When the band of the Si-O stretch of O bonded to two Si (mixed with the O-Si stretch of SiH3 bonded to O; one mode per cell) at the reacting site before the step O-SiH3* + H2O → O-SiH2(OH)* + H2 (earlier: SiH3(NiPr2) binds at O-H and loses NiPr2 as HNiPr2) on α-cristobalite SiO2(101) with 4.9 single silanols per nm² (1.6 nm² cell) is calculated with r2SCAN+rVV10, the average length of the bonds undergoing the stretching vibration is 1.607 Å, the Cartesian IFC between the bonded atoms in the bond direction is 27.5 eV/Å² and the relative weight of the specified vibration in the band is 44 %.
When the band of the C-C stretch of CH3 bonded to C (mixed with the rock of CH3 bonded to N; rock of CH3 bonded to C; one mode per cell) at the reacting site after the step Si-H* + Hf(NEtMe)4 → Si-NEtMe* + HfH(NEtMe)3 on H-terminated Si(100)-(2×1) (one H per dimer atom) (cell covering 1.2 square nanometres) is calculated with r2SCAN+rVV10 (remark: the product may have lower forms), the average length of the bonds undergoing the stretching vibration is 1.521 Å, the Cartesian IFC between the bonded atoms in the bond direction is 18.2 eV/Å² and the relative weight of the specified vibration in the band is 20 %.